Calculated properties

C$_{16}$H$_{24}$Br$_{4}$N$_{2}$Zn (#1) by HSE06 → calculated least direct gap 4.20 eV, calculated band gap with spin-orbit coupling 4.06 eV, calculated least direct gap with spin-orbit coupling 4.10 eV
EuCo$_{3}$O$_{6}$ (#12) by HSE06 → calculated least direct gap 2.15 eV
KCO$_{2}$N$_{6}$ (#2) by r²SCAN → calculated least direct gap 3.21 eV
Na$_{4}$ZnP$_{6}$O$_{18}$·6H$_{2}$O (#2) by r²SCAN → calculated least direct gap 5.87 eV
Rb2AgFeCl6 (Fm-3m) by HSE06 → calculated least direct gap 2.05 eV
LiEuBO3 (C2/m) by HSE06 → calculated least direct gap 1.97 eV
Sn$_{2}$TeSe (#26) by HSE06 → calculated least direct gap 1.10 eV, calculated band gap with spin-orbit coupling 0.73 eV, calculated least direct gap with spin-orbit coupling 0.97 eV
Rb$_{2}$CaPbCl$_{6}$ (#14) by r²SCAN+rVV10 → calculated least direct gap 4.89 eV, calculated band gap with spin-orbit coupling 3.94 eV